(110)-oriented Si surface capped with H atoms, reaction CH3(g) + H* → CH4(g) (abstraction by a radical) at a surface Si atom, 1.25 nm² supercell / r2SCAN+rVV10 / saddle-point distance R(C···H) of the bond formed in the reaction: 1.85 Å / saddle-point distance R(Si···H) of the bond broken in the reaction: 1.56 Å / lower bound on the imaginary frequency of the transition state: 345 cm^-1
bare W(110), ordered monolayer of the sulfonic acid C10H5F17O3S (R-SO3H → RSO3* + ½ H2, R = 1H,1H,2H,2H-perfluorodecyl), 2.83 molecules per nm², 1 per cell / rev-vdW-DF2 (remark: this kind of calculation missed its lab check; such changes were mostly too negative) / WF shift vs. uncoated substrate: -1.98 eV
tetragonal (P42/nmc) Hf0.5Zr0.5O2 with Al on 3.12% of the cation sites and F on 1.56% of the anion sites, stress-free, one quasi-random Zr16Hf15AlO63F cell / r2SCAN+rVV10 (remark: this method missed its lab check) / energy above the polar orthorhombic phase (Pca2_1): 39.1 meV per formula unit
θ-Al$_2$O$_3$, oxygen–aluminum divacancy (V$_\text{O}$–V$_\text{Al}$), charge -2, spin 1/2, on the Al site with 4 O at a mean 1.77 Å and the O site with 3 Al at a mean 1.83 Å, about Cs symmetry, nucleus: Al with 5 O at 1.85 to 1.99 Å, with the most spin, mean of 2 alike / r2SCAN on HSE06 geometries / quadrupole coupling constant C$_Q$(²⁷Al): 5.29 MHz / atomic spin population (Voronoi partitioning): 0.302 electrons
a-InGaZnO$_4$ (cooling rate 270 K/ps), In atom (bonded to 5 O; 3.36 Å from the defect) at an O vacancy (charge +2; the missing O was bonded to 3 In and 1 Ga; nearest metals In at 2.2 Å, In at 2.3 Å, Ga at 2.3 Å, In at 2.7 Å and In at 3.4 Å) / r²SCAN (remark: not checked against measurements; a learned potential made the glass; the structure isn't a minimum in HSE06; without the cell's charged background, about 0.2 eV higher per unit of positive charge; with the core hole its sign may differ) / initial-state In 1s core-level shift (CLS) from the mean In binding energy in the defect-free film: 0.80 eV / In 1s binding energy shift in the initial-state approximation, relative to the same atom without the defect: 0.19 eV
C atom adsorbed on the Al/Ni-terminated (110) surface of NiAl / rev-vdW-DF2 (remark: this method missed its lab check) / formation energy w.r.t. CH$_4$(g) + H$_2$(g): 2.02 eV
ionization equilibrium [Cu(C$_2$H$_3$O$_2$)(H$_2$O)$_5$]⁺ ⇌ H⁺ + [Cu(C$_2$H$_3$O$_2$)(OH)(H$_2$O)$_3$] + H$_2$O in aqueous media, ligand, in any protonation state: acetate / r2SCAN-D4/SMD//B3LYP-D4 with 12 explicit outer waters (remark: the same calculation in ωB97M-V/SMD missed its lab check; the method's mean absolute error on like measurements is 2.6 log units) / acidity constant pK_a at 25 °C: 4.5
O$_2$ on clean monoclinic ZrO$_2$($\bar{1}$11), adsorbed without dissociation, 0.75/nm² / r2SCAN+rVV10 / shortest O(adsorbate)-Zr(surface) bond length: 2.63 Å / largest O-O bond length change upon adsorption: 0.001 Å
Al(CH$_3$) on Ru(10$\bar{1}$1), surface cell area 0.93 nm² / rev-vdW-DF2 (remark: not checked against measurements; at best metastable in rev-vdW-DF2; a forced packing, past saturation) / E$_{form}$ per adsorbate (mean, 11.9 nm⁻², reference states Al(s), CH$_4$(g), H$_2$(g)): -0.63 eV / E$_{form}$ per adsorbate (mean, 13.0 nm⁻², reference states Al(s), CH$_4$(g), H$_2$(g)): -0.36 eV
amorphous Ga-Zn oxide (Ga:Zn = 2:1), Zn atom (neighbours O at 1.92, 1.97, 2.00 and 2.02 Å; nearest metal Zn at 3.08 Å; 4.44 Å from the defect) at an O vacancy (charge +1; the missing O was bonded to 2 Ga and 1 Zn; nearest metals Ga at 1.9 Å, Zn at 2.3 Å, Ga at 2.4 Å, Ga at 2.9 Å and Ga at 3.3 Å) / LAK on r2SCAN geometries (remark: not checked against measurements; a learned potential made the glass; the isotropic part lacks core polarization; this form is never the stable one in HSE06) / isotropic ⁶⁷Zn hyperfine coupling constant: 20.4 MHz / ⁶⁷Zn hyperfine principal value (smallest in magnitude): 19.3 MHz / intermediate-magnitude ⁶⁷Zn A-tensor principal component: 19.6 MHz / ⁶⁷Zn hyperfine principal value (largest in magnitude): 22.3 MHz
fcc Cu, copper-vacancy-assisted migration of copper-site tantalum, path: the lowest for long-range travel / PBEsol (remark: a rival form or path lies close; this method missed its lab check) / volume of migration, defined as +∂E$_m$/∂p: -0.4 Å3 / dE_m/dε for in-plane biaxial strain, (111) plane (ε > 0 in tension, min. over orientations): -34 meV/% / strain derivative of the migration barrier for biaxial strain in the (111) plane (tensile positive), maximum over orientations: 44 meV/% / lowest (signed) strain coefficient of the migration energy among orientations, under uniaxial tension along [100]: -73 meV/% / (∂E$_m$/∂ε)_max over orientations, uniaxial stress along [100], tension positive: 37 meV/%
H_i in a-In-Ga-O (In:Ga = 1:1), 180-atom supercell, sample 3 / r2SCAN + transition-state theory (remark: a learned potential made the glass; the activation energy is too high, to judge by measurements) / Arrhenius E$_a$ of defect diffusivity D, charge +1, 100–400 °C: 1.41 eV / log D$_0$ (base 10, D$_0$ in cm²/s) from the Arrhenius relation D = D$_0$ exp(-E$_a$/kT), q = +1, 100 to 400 °C: -0.9
a-C:H with a hydrogen content of 36 at.% (simulation cell C$_{96}$H$_{54}$), reaction C=C + HF → C(F)-CH of one molecule with one C=C bond, at one 1.34 Å bond picked as typical, with the attacked C bonded to 3 C, and the double bond's other C to 1 H and 2 C at angles of 118° and 118° to the bond / r2SCAN on r2SCAN+rVV10 geometries (remark: the same calculation in r2SCAN+rVV10 missed its lab check on reaction energies; the glass is a bond-switching model) / energy change on reaction, starting from the free gas and the gas-free glass (negative when favoured): 0.15 eV
gaseous RhCp(cod), cod: 1,5-cyclooctadiene / ωB97M-V//PBE0-D3(BJ) / ground-state spin multiplicity (2S+1): 1
NbCl + F channel of gas-phase NbFCl dissociation / r2SCAN-D4//ωB97X-D3(BJ) (remark: not checked against measurements) / energy required to break the bond at T = 0 K: 6.42 eV
Ga$_2$O$_3$ in the amorphous phase, Ga atom (bonded to 5 O; 2.49 Å from the defect) at interstitial H (charge +1; as a hydroxyl; nearest metals Ga at 2.4 Å, Ga at 2.5 Å, Ga at 2.6 Å, Ga at 2.7 Å and Ga at 3.2 Å) / r²SCAN (remark: such values missed their lab check; a learned potential made the glass; the sign means little, as η is near 1) / ⁷¹Ga C_Q: -16.2 MHz / quadrupolar asymmetry parameter η$_Q$: 0.99
zinc-blende BP [F-43m], Zn on B's site / r2SCAN with HSE06 band edges (remark: a further charge may be stable; this method missed its lab check) / highest stable charge state: 0.00 e / lowest thermodynamically stable charge state: -1 e
aqueous cleavage of the Si-N bond of Si(NH2)2F-NHSiH3 (a cluster model of silicon nitride) by NH2OH (by its O), 1 M etchant, 3 more waters treated explicitly, associative channel / PBE0-D3(BJ)/SMD//B3LYP-D4 (remark: this method missed its lab check) / free energy ΔG of the fourth reaction intermediate referenced to infinitely separated reactants (adduct, 25 °C): -0.5 kJ/mol / Gibbs energy of the fifth transition state relative to the separated reactants (Si-O forms, 25 °C): 32.3 kJ/mol / relative Gibbs energy of intermediate 5 (adduct, 25 °C, separated reactants = 0): -34.4 kJ/mol / free-energy change for forming the sixth intermediate (adduct) from the separated reactants at 25 °C: 15.9 kJ/mol / relative Gibbs energy of adduct IM7 at 25 °C (separated reactants = 0): 8.8 kJ/mol / Gibbs energy of the eighth transition state relative to the separated reactants (Si-N breaks, 25 °C): 13.7 kJ/mol
intermetallic SrAg$_2$ [Imma], r²SCAN geometry, a < b < c setting / PBEsol + Boltzmann transport with a constant relaxation time (remark: the same calculation in r2SCAN missed its lab check on Hall coefficients for a constant mean free path) / ordinary R$_H$ at 295 K (H ∥ a, low-field limit, negative if electron-like): -4.67 ×10⁻¹⁰ m³/C / ordinary R$_H$ (B ∥ b, B → 0, 295 K): -2.88 ×10⁻¹⁰ m³/C / R$_H$ (ordinary, B → 0, B ∥ c, T = 295 K, negative if electron-like): -1.74 ×10⁻¹⁰ m³/C / ordinary ⟨R$_H$⟩ (295 K, B → 0, orientation average): -3.10 ×10⁻¹⁰ m³/C
Et2Zn on a clean Al(111) surface, coverage 0.91 per nm², reacted: split into ZnC2H5 (on Al) and C2H5 (on Al), 1 Zn-C bond opened / r2SCAN+rVV10 (remark: this method missed its lab check; other products may be lower) / E$_{ads}$ for reactive adsorption from the gas phase (negative if exothermic): -1.14 eV
ZnO (wurtzite, P6_3mc), (0001) epitaxial film, in-plane biaxial strain +3% / r2SCAN+rVV10 / effective CN of Zn: 4.0 / mean bond length at Zn sites: 1.988 Å / effective CN of O: 4.0 / mean bond length at O sites: 1.988 Å
a-HfO$_2$ (6.7 OH/nm²), reaction [C11H19O2]* + HfCp(NMe2)3 → NMe2* + [C11H19O2]Hf(C5H5)(NMe2)2* (HfCp(NMe2)3 = (cyclopentadienyl)tris(dimethylamido)hafnium) at a full inhibitor layer of 2,2,6,6-tetramethyl-3,5-heptanedione (enol) (bound by Hthd + OH* → C11H19O2* + H2O; 1.7 per nm²), 1.19 nm² supercell, gas pressure 10 Pa / transition-state theory on ωB97M-V//r2SCAN+rVV10 (remark: not checked against measurements; from a constrained structure, not a true saddle; one patch of a glass that a learned potential made; with estimated vibrations) / log10 of the rate constant from the adsorbed state in s⁻¹ at 250 °C: -32.7
polar o-phase of HfO$_2$ (Pca2_1) with Sn substituting 3.12% of the cations and 3.12% of the O sites left vacant without charge compensation, zero stress, one Hf$_{31}$SnO$_{62}$ SQS supercell, coherent switching path through the t-phase / HSE06 on r2SCAN+rVV10 geometries / theoretical electronic band gap (at the transition state): 2.61 eV
α-cristobalite SiO2(101) with 4.9 single silanols per nm², Si atom (in Cl2Si; bonded to 2 Cl, and to O and Si of the surface) of reacted SiCl2 (turned into Cl2HOSi (with OH from the slab, on Si)), coverage 0.61 per nm² / r2SCAN+rVV10 (remark: other products may be lower) / length of the shortest silicon–chlorine bond: 2.04 Å / maximum bond distance r$_{max}$(Si–Cl): 2.05 Å / bond length between adsorbate Si and surface O: 1.63 Å / d(Si–Si) to the surface: 2.33 Å / Δz above the uppermost heavy atom of the adsorbate-free surface: 0.8 Å
HI/Mo(111) adsorption system / optB88-vdW//rev-vdW-DF2 (remark: the same calculation in rev-vdW-DF2 missed its lab check) / adsorption energy (negative values indicate binding): -0.76 eV
wurtzite AlN, vacancy–carbon defect pair (V$_\text{N}$–C$_\text{N}$), charge +2, atom: N with 5 Al at 1.93 to 2.20 Å, 4.8 Å from the defect / r2SCAN ΔSCF (remark: such values missed their lab check) / N 1s core-level binding energy shift from the defect-free crystal: 1.40 eV / initial-state component of the nitrogen 1s XPS chemical shift, referenced to the defect-free host: 1.53 eV / screening contribution to the N 1s binding-energy shift with respect to the pristine crystal: -0.13 eV
pseudomorphic Ta/W(110) / r2SCAN+rVV10 (remark: this method missed its lab check on wetting) / film growth energy per atom for ML 1 with unstrained bulk metal as the reference (negative sign = wetting): -0.50 eV / incremental formation energy per atom of layer 2 vs. unstrained bulk metal: -0.04 eV / incremental formation energy per atom of layer 3 vs. unstrained bulk metal: 0.09 eV / change in surface energy on adding the first monolayer, relative to the bulk metal: -1.14 J m⁻² / E$_b$ per atom at 1 ML vs. free atoms (positive = bound): 8.81 eV / energy of the substrate-capped first monolayer relative to the uncapped overlayer, per film atom: 0.23 eV
gaseous Hf(tBu)Cl3⁺, doublet, cation of: (tert-butyl)trichlorohafnium / ωB97X-D3(BJ) / ZPVE: 3.349 eV
Ge(100)-(2×1), with one H on each dimer atom, etch step (*Ge)2(*GeH)GeH + CF2(g) → (*Ge)(*GeH)GeH-CF2-*Ge (CF2 inserting into the Ge-Ge back bond), 1.28 nm² cell / HSE06-D3(BJ)//r2SCAN+rVV10 (remark: r2SCAN+rVV10 missed its lab check on barriers) / reaction barrier measured from the adsorbed initial state: 0.60 eV / transition-state energy relative to the separated reactants: 0.42 eV / activation energy of the reverse reaction: 1.82 eV / overall activation barrier ΔE‡ (largest uphill difference between any state and a subsequent one): 0.60 eV
wurtzite AlN doped with 8.33% La on the cation sites, (0001) film, -3% biaxial strain, one Al$_{44}$La$_4$N$_{48}$ SQS, single-domain / r2SCAN+rVV10 (remark: not checked against measurements) / piezoelectric modulus e$_{33}$: 1.02 C/m² / piezoelectric modulus e$_{31}$: -0.72 C/m² / piezoelectric modulus e$_{15}$: -0.66 C/m² / e$_{31}$,f: -1.02 C/m²
amorphous In-Ga-Zn oxide (In:Ga:Zn = 1:3:2), Zn atom (bonded to 5 O; to 4 O without the defect; 3.07 Å from the defect) at an O vacancy holding two H (charge 0; as two H on metals; the missing O was bonded to 1 Ga and 3 Zn; nearest metals Ga at 1.8 Å, Zn at 2.0 Å, Zn at 2.2 Å, Zn at 2.2 Å and Ga at 3.0 Å) / r²SCAN (remark: not checked against measurements; a learned potential made the glass; with the core hole its sign may differ) / initial-state Zn 1s core-level shift (CLS) from the mean Zn binding energy in the defect-free film: 0.55 eV / Zn 1s binding energy shift in the initial-state approximation, relative to the same atom without the defect: 0.01 eV
Ir(111) slab with a p(2×2) array of O adatoms in threefold fcc positions (¼ monolayer), O atom (in C2H3O; bonded to C, and to Ir of the surface) of reacted acetic acid (split into C2H3O (on Ir and O) and OH (on Ir)), surface concentration Γ = 0.98 nm⁻² / RPBE ΔSCF on r2SCAN+rVV10 geometries (remark: other products may be lower) / O 1s binding energy (referenced to the Fermi level, calibrated to one measured line): 531.22 eV